Computed values

crystal  space group  case  functional  IP [eV]
ordered HfS0.5Se1.5  C2/m  sheet, 3-layer-thick film  optB88-vdW  5.90